Computed values

Compound & Symmetry & System & Method & Remark & Defect formation energy [eV] \\
\hline
InAg$_3$ & C2/m, monoclinic & neutral Ag vacancy (site 1 of 3), in the indium-rich limit, using a cell of 32 atoms & DFT (PBEsol) & - & 0.6 \\
β-sodium azide & - & neutral Na vacancy, in the nitrogen-rich limit, using a cell of 32 atoms & r²SCAN+D3(BJ)-ATM & doubtful: it includes the strain energy of another functional's geometry & 3.8 \\